DFT results

Formula  Symmetry  System  Functional  Remark  Result
W(110) (clean surface)  -  reaction Hf(MeCp)2Me(OMe) → C14H19HfO* + H* (by C-H scission; Hf(MeCp)2Me(OMe) = methoxo(methyl)bis(methylcyclopentadienyl)hafnium) at a full inhibitor layer of ethanol (bound by EtOH → C2H5O* + ½ H2; 6.7 per nm²), less one molecule per cell,, supercell area 1.48 nm², p_gas = 10 Pa  transition-state theory on rev-vdW-DF2//r²SCAN+rVV10  not checked against measurements; a product has no bond to the surface, and might desorb; the reference layer relaxed to a lower form; with estimated vibrations  log10 of the reverse rate constant in s⁻¹ (250 °C) 2.7
the reaction Al(CH3)* + H* → Al* + CH4* on Ru(0001)  -  -  r²SCAN+rVV10//rev-vdW-DF2  this method puts whole depositions too far uphill  reaction energy (each species adsorbed separately) 0.83 eV
monoclinic HfO2  P21/c  pair made of F substituting for O and an interstitial H atom (F_O–H_i), most stable configuration of each charge state  HSE06  not checked against measurements  change in formation energy at a hydrostatic volume change of -1.5% (charge -2, Fermi level at the valence band top) 135 meV; change in formation energy at a hydrostatic volume change of +1.5% (charge -2, Fermi level at the valence band top) -85 meV; change in formation energy at -2% biaxial strain in the (001) plane (charge -2, Fermi level at the valence band top) 478 meV; change in formation energy at +2% biaxial strain in the (001) plane (charge -2, Fermi level at the valence band top) -399 meV; change in formation energy at -1% strain under uniaxial stress along [100] (charge -2, Fermi level at the valence band top) 129 meV; change in formation energy at +1% strain under uniaxial stress along [100] (charge -2, Fermi level at the valence band top) -123 meV
H-terminated InP(001)-(2×2)  -  reaction Zn(CH3)2(g) + H* → ZnCH3* + CH4(g) (exchange with a surface group; the molecule's C atom bonds to the surface group's H atom, and the rest of the molecule stays on the surface) at a surface P atom, one H adsorbed on each dimer, 1.39 nm² slab cell  ωB97M-V//r²SCAN+rVV10  not checked against measurements  adsorption energy before reaction (negative if bound) -0.61 eV; reaction energy (from the separated reactants to the separated products) -1.09 eV; reaction energy (from the separated reactants to the adsorbed products, before desorption) -1.36 eV; desorption energy of the gaseous product 0.27 eV
O vacancy close to the Ge(001)/Al2O3 interface  -  3.4 Å into amorphous Al2O3 from interface 2, the lower (001) face of Ge against Al2O3, site bonded to 3 Al  HSE06  one site in one model  net spin moment (charge state +1) 1 μB; shortest distance across the vacancy, Al-Al (charge state +1) 3.68 Å; largest Hirshfeld spin of one atom, on Al (charge state +1) 0.43 μB
gaseous PHF2  -  name: difluorophosphine  CCSD(T)//ωB97X-D3(BJ)  not checked against measurements  adiabatic ionization energy 10.34 eV
an isolated pair of neutral Si and Ir atoms  -  lowest electronic state found, relative to the separate atoms  scalar-relativistic Hartree-Fock  not checked against measurements  interaction energy (0.25 Å apart) 10042.4 eV; interaction energy (0.3 Å apart) 6416.8 eV; interaction energy (0.35 Å apart) 4309.8 eV; interaction energy (0.4 Å apart) 3001.6 eV; interaction energy (0.45 Å apart) 2132.3 eV; interaction energy (0.5 Å apart) 1538.7 eV
the reaction Al(CH3)2ClF* + RhF5* → Rh(CH3)F5* + Al(CH3)ClF* on Al/Rh-terminated RhAl(110)  -  -  harmonic transition-state theory on rev-vdW-DF2  this method missed its lab check on barriers; only an estimate, as no saddle converged; further bonds break past the saddle  log10 of the forward rate constant in s⁻¹ (200 °C, per site at unit coverages) 1.5; log10 of the forward rate constant in s⁻¹ (300 °C, per site at unit coverages) 3.3; log10 of the forward rate constant in s⁻¹ (400 °C, per site at unit coverages) 4.6; log10 of the backward rate constant in s⁻¹ (300 °C, per site at unit coverages) 11.7